First-principles data

| compound | symmetry | theory | saturation magnetic polarisation Js [T] | lowest energy among non-FM spin configurations, referenced to FM [meV per magnetic atom] |
|---|---|---|---|---|
| CuGdO3 | R-3c, #167 | r2SCAN+U | 0.00 | -114 |